B + Sr system (two neutral atoms in free space), lowest-energy state found, with respect to the isolated atoms | scalar-relativistic LDA (remark: not checked against measurements) | interaction energy (0.125 Å apart) 8967.0 eV | interaction energy (0.15 Å apart) 6470.1 eV | interaction energy (0.2 Å apart) 3740.3 eV | interaction energy (0.25 Å apart) 2412.0 eV | interaction energy (0.3 Å apart) 1657.9 eV | interaction energy (0.35 Å apart) 1158.4 eV
N + Ga system (two neutral atoms in free space), lowest-energy state found, with respect to the isolated atoms | scalar-relativistic ωB97M-V (remark: not checked against measurements) | interaction energy (1.5 Å apart) -0.184 eV | interaction energy (1.6 Å apart) -1.290 eV
Li + Be system (two neutral atoms in free space), lowest-energy state found, with respect to the isolated atoms | scalar-relativistic Hartree-Fock (remark: not checked against measurements) | interaction energy (1.2 Å apart) 5.440 eV | interaction energy (1.3 Å apart) 4.418 eV | interaction energy (1.4 Å apart) 3.622 eV | interaction energy (1.5 Å apart) 2.805 eV | interaction energy (1.6 Å apart) 2.107 eV | interaction energy (1.8 Å apart) 1.192 eV
V + W system (two neutral atoms in free space), lowest-energy state found, with respect to the isolated atoms | scalar-relativistic LDA (remark: not checked against measurements; lacks spin-orbit coupling, which matters here) | interaction energy (1.6 Å apart) -3.262 eV | interaction energy (1.8 Å apart) -5.629 eV | interaction energy (2 Å apart) -5.400 eV
Se + Ir system (two neutral atoms in free space), lowest-energy state found, with respect to the isolated atoms | scalar-relativistic Hartree-Fock (remark: not checked against measurements) | interaction energy (0.35 Å apart) 8957.7 eV | interaction energy (0.4 Å apart) 6142.6 eV | interaction energy (0.45 Å apart) 4337.5 eV | interaction energy (0.5 Å apart) 3101.3 eV | interaction energy (0.6 Å apart) 1620.9 eV | interaction energy (0.7 Å apart) 909.7 eV
Be + Lu system (two neutral atoms in free space), lowest-energy state found, with respect to the isolated atoms | scalar-relativistic CCSD(T) (remark: not checked against measurements) | interaction energy (1 Å apart) 39.52 eV | interaction energy (1.1 Å apart) 25.87 eV | interaction energy (1.2 Å apart) 17.46 eV | interaction energy (1.8 Å apart) 2.595 eV | interaction energy (2 Å apart) 1.092 eV | interaction energy (2.2 Å apart) 0.366 eV
Li + Ba system (two neutral atoms in free space), lowest-energy state found, with respect to the isolated atoms | scalar-relativistic ωB97M-V (remark: not checked against measurements) | interaction energy (0.35 Å apart) 969.0 eV | interaction energy (0.4 Å apart) 705.5 eV | interaction energy (0.45 Å apart) 529.2 eV | interaction energy (0.5 Å apart) 405.0 eV | interaction energy (0.6 Å apart) 244.5 eV | interaction energy (0.7 Å apart) 152.5 eV
B + K system (two neutral atoms in free space), lowest-energy state found, with respect to the isolated atoms | scalar-relativistic r2SCAN (remark: not checked against measurements) | interaction energy (0.07 Å apart) 12160.1 eV | interaction energy (0.1 Å apart) 7204.4 eV | interaction energy (0.125 Å apart) 5078.9 eV | interaction energy (0.15 Å apart) 3771.9 eV | interaction energy (0.2 Å apart) 2288.3 eV | interaction energy (0.25 Å apart) 1480.5 eV
an isolated pair of neutral Fe and Os atoms, lowest electronic state found, relative to the separate atoms | scalar-relativistic LDA (remark: not checked against measurements; lacks spin-orbit coupling, which matters here) | interaction energy (1.6 Å apart) -0.960 eV | interaction energy (1.8 Å apart) -4.170 eV | interaction energy (2 Å apart) -4.713 eV
N + S system (two neutral atoms in free space), lowest-energy state found, with respect to the isolated atoms | scalar-relativistic ωB97M-V (remark: not checked against measurements) | interaction energy (0.1 Å apart) 8465.4 eV | interaction energy (0.125 Å apart) 5951.9 eV | interaction energy (0.15 Å apart) 4408.8 eV | interaction energy (0.2 Å apart) 2663.7 eV | interaction energy (0.25 Å apart) 1715.0 eV | interaction energy (0.3 Å apart) 1143.2 eV
O + Pt system (two neutral atoms in free space), lowest-energy state found, with respect to the isolated atoms | scalar-relativistic LDA (remark: not checked against measurements) | interaction energy (0.5 Å apart) 932.2 eV | interaction energy (0.6 Å apart) 503.3 eV | interaction energy (0.7 Å apart) 276.9 eV
Mn + Cs system (two neutral atoms in free space), lowest-energy state found, with respect to the isolated atoms | scalar-relativistic LDA (remark: not checked against measurements) | interaction energy (0.3 Å apart) 8483.0 eV | interaction energy (0.35 Å apart) 5731.1 eV | interaction energy (0.4 Å apart) 4022.9 eV | interaction energy (0.45 Å apart) 2884.4 eV | interaction energy (0.5 Å apart) 2066.7 eV | interaction energy (0.6 Å apart) 1111.6 eV
P–P pair (neutral atoms, isolated), lowest-energy state found, with respect to the isolated atoms | scalar-relativistic r2SCAN (remark: not checked against measurements) | interaction energy (0.125 Å apart) 11334.9 eV | interaction energy (0.15 Å apart) 8301.0 eV | interaction energy (0.2 Å apart) 4819.5 eV | interaction energy (0.25 Å apart) 3029.7 eV | interaction energy (0.3 Å apart) 2041.7 eV | interaction energy (0.35 Å apart) 1465.4 eV
Si + Cs system (two neutral atoms in free space), lowest-energy state found, with respect to the isolated atoms | scalar-relativistic PBE0 (remark: not checked against measurements) | interaction energy (1.2 Å apart) 75.14 eV | interaction energy (1.3 Å apart) 52.63 eV | interaction energy (1.4 Å apart) 36.49 eV | interaction energy (1.5 Å apart) 25.07 eV | interaction energy (1.6 Å apart) 17.11 eV | interaction energy (1.8 Å apart) 7.789 eV
an isolated pair of neutral Ar and Ba atoms, lowest electronic state found, relative to the separate atoms | scalar-relativistic MP2 (remark: not checked against measurements) | interaction energy (4 Å apart) 0.040 eV
He + Be system (two neutral atoms in free space), lowest-energy state found, with respect to the isolated atoms | scalar-relativistic LDA (remark: not checked against measurements) | interaction energy (2 Å apart) 0.383 eV | interaction energy (2.2 Å apart) 0.219 eV | interaction energy (2.4 Å apart) 0.116 eV | interaction energy (2.6 Å apart) 0.055 eV | interaction energy (2.8 Å apart) 0.021 eV | interaction energy (3 Å apart) 0.003 eV
Al–Al pair (neutral atoms, isolated), lowest-energy state found, with respect to the isolated atoms | scalar-relativistic ωB97M-V (remark: not checked against measurements) | interaction energy (0.8 Å apart) 106.0 eV | interaction energy (0.9 Å apart) 69.08 eV | interaction energy (1 Å apart) 47.26 eV | interaction energy (1.1 Å apart) 33.59 eV | interaction energy (1.2 Å apart) 24.48 eV | interaction energy (1.3 Å apart) 17.94 eV
Be + B system (two neutral atoms in free space), lowest-energy state found, with respect to the isolated atoms | scalar-relativistic MP2 (remark: not checked against measurements) | interaction energy (0.6 Å apart) 47.36 eV | interaction energy (0.7 Å apart) 32.20 eV | interaction energy (0.8 Å apart) 22.65 eV | interaction energy (0.9 Å apart) 15.81 eV | interaction energy (1 Å apart) 10.71 eV | interaction energy (1.1 Å apart) 6.940 eV
Mo + Sn system (two neutral atoms in free space), lowest-energy state found, with respect to the isolated atoms | scalar-relativistic MP2 (remark: not checked against measurements) | interaction energy (0.9 Å apart) 367.3 eV | interaction energy (1 Å apart) 236.1 eV | interaction energy (1.1 Å apart) 155.7 eV | interaction energy (1.2 Å apart) 103.6 eV | interaction energy (1.3 Å apart) 69.11 eV | interaction energy (1.4 Å apart) 46.20 eV
an isolated pair of neutral Si and Cd atoms, lowest electronic state found, relative to the separate atoms | scalar-relativistic MP2 (remark: not checked against measurements) | interaction energy (0.2 Å apart) 11879.1 eV | interaction energy (0.25 Å apart) 7305.0 eV | interaction energy (0.3 Å apart) 4846.6 eV | interaction energy (0.35 Å apart) 3376.3 eV | interaction energy (0.4 Å apart) 2378.7 eV | interaction energy (0.45 Å apart) 1705.0 eV
Co + Os system (two neutral atoms in free space), lowest-energy state found, with respect to the isolated atoms | scalar-relativistic ωB97M-V (remark: not checked against measurements; lacks spin-orbit coupling, which matters here) | interaction energy (1 Å apart) 136.5 eV | interaction energy (1.1 Å apart) 80.37 eV | interaction energy (1.2 Å apart) 46.99 eV | interaction energy (1.3 Å apart) 27.30 eV | interaction energy (1.4 Å apart) 15.85 eV | interaction energy (1.5 Å apart) 9.293 eV
N + Sn system (two neutral atoms in free space), lowest-energy state found, with respect to the isolated atoms | scalar-relativistic Hartree-Fock (remark: not checked against measurements) | interaction energy (0.15 Å apart) 11438.0 eV | interaction energy (0.2 Å apart) 6662.7 eV | interaction energy (0.25 Å apart) 4137.8 eV | interaction energy (0.3 Å apart) 2712.8 eV | interaction energy (0.35 Å apart) 1874.7 eV | interaction energy (0.4 Å apart) 1352.1 eV
As + Kr system (two neutral atoms in free space), lowest-energy state found, with respect to the isolated atoms | scalar-relativistic MP2 (remark: not checked against measurements) | interaction energy (2 Å apart) 4.164 eV | interaction energy (2.2 Å apart) 2.708 eV | interaction energy (2.4 Å apart) 1.976 eV | interaction energy (2.6 Å apart) 1.096 eV | interaction energy (2.8 Å apart) 0.591 eV | interaction energy (3 Å apart) 0.306 eV
Cu + Os system (two neutral atoms in free space), lowest-energy state found, with respect to the isolated atoms | scalar-relativistic r2SCAN (remark: not checked against measurements) | interaction energy (0.35 Å apart) 7748.8 eV | interaction energy (0.4 Å apart) 5233.1 eV | interaction energy (0.45 Å apart) 3663.3 eV | interaction energy (0.5 Å apart) 2631.0 eV | interaction energy (0.6 Å apart) 1395.9 eV | interaction energy (0.7 Å apart) 753.9 eV
an isolated pair of neutral S and Fe atoms, lowest electronic state found, relative to the separate atoms | scalar-relativistic r2SCAN (remark: not checked against measurements) | interaction energy (1.8 Å apart) -3.445 eV
Sc + Pb system (two neutral atoms in free space), lowest-energy state found, with respect to the isolated atoms | scalar-relativistic MP2 (remark: not checked against measurements; lacks spin-orbit coupling, which matters here) | interaction energy (1 Å apart) 192.0 eV | interaction energy (1.1 Å apart) 129.0 eV | interaction energy (1.2 Å apart) 87.66 eV | interaction energy (1.3 Å apart) 59.87 eV | interaction energy (1.4 Å apart) 40.86 eV | interaction energy (1.5 Å apart) 27.29 eV
H + Bi system (two neutral atoms in free space), lowest-energy state found, with respect to the isolated atoms | scalar-relativistic LDA (remark: not checked against measurements) | interaction energy (0.07 Å apart) 8885.9 eV | interaction energy (0.1 Å apart) 5054.3 eV | interaction energy (0.125 Å apart) 3444.2 eV | interaction energy (0.15 Å apart) 2452.3 eV | interaction energy (0.2 Å apart) 1369.7 eV | interaction energy (0.25 Å apart) 851.1 eV
O + Cs system (two neutral atoms in free space), lowest-energy state found, with respect to the isolated atoms | scalar-relativistic ωB97M-V (remark: not checked against measurements) | interaction energy (1.1 Å apart) 41.79 eV | interaction energy (1.2 Å apart) 23.88 eV | interaction energy (1.3 Å apart) 13.11 eV | interaction energy (1.4 Å apart) 6.682 eV | interaction energy (1.5 Å apart) 2.854 eV | interaction energy (1.6 Å apart) 0.549 eV
Rb + Hg system (two neutral atoms in free space), lowest-energy state found, with respect to the isolated atoms | scalar-relativistic ωB97M-V (remark: not checked against measurements) | interaction energy (1.4 Å apart) 51.09 eV | interaction energy (1.5 Å apart) 35.49 eV | interaction energy (1.6 Å apart) 25.02 eV | interaction energy (1.8 Å apart) 12.99 eV | interaction energy (2 Å apart) 7.100 eV | interaction energy (2.2 Å apart) 4.033 eV
an isolated pair of neutral Sn and Os atoms, lowest electronic state found, relative to the separate atoms | scalar-relativistic MP2 (remark: not checked against measurements) | interaction energy (1 Å apart) 295.7 eV
P + As system (two neutral atoms in free space), lowest-energy state found, with respect to the isolated atoms | scalar-relativistic Hartree-Fock (remark: not checked against measurements) | interaction energy (1.1 Å apart) 56.16 eV | interaction energy (1.2 Å apart) 36.67 eV | interaction energy (1.3 Å apart) 22.99 eV | interaction energy (1.4 Å apart) 13.58 eV | interaction energy (1.5 Å apart) 7.305 eV | interaction energy (1.6 Å apart) 3.299 eV
Cd + Re system (two neutral atoms in free space), lowest-energy state found, with respect to the isolated atoms | scalar-relativistic r2SCAN (remark: not checked against measurements) | interaction energy (0.4 Å apart) 8015.2 eV | interaction energy (0.45 Å apart) 5535.5 eV | interaction energy (0.5 Å apart) 3930.9 eV | interaction energy (0.6 Å apart) 2137.9 eV | interaction energy (0.7 Å apart) 1225.3 eV | interaction energy (0.8 Å apart) 716.6 eV